Q: What does r²SCAN+rVV10 give for HCl/Ge(100) at a coverage of 6.3 HCl per nm², starting from the clean p(2×2) buckled-dimer surface (1.28 nm² supercell) (remark: a rebuilt layer, which a real surface needn't reach; from a provisional projection)?
A: The mean ICOHP of the intact back bonds to Ge before the modification (surface Ge bonded to 1 H of the added atoms) is -4.71 eV and the mean ICOHP of the intact back bonds to Ge after the modification (surface Ge bonded to 1 H of the added atoms) is -5.29 eV.